As2La4O4P2PdPt3 (space group Fmm2); MACE-MPA-0 (machine-learned potential); shear modulus (VRH average) 33.36 GPa; Young's modulus (Voigt–Reuss–Hill average) 88.97 GPa; ω_max(Γ) of the simulation cell 494.2 cm^-1; νH 0.334; isotropic aggregate VP 3.899 km/s; speed of sound (shear waves, polycrystal) 1.948 km/s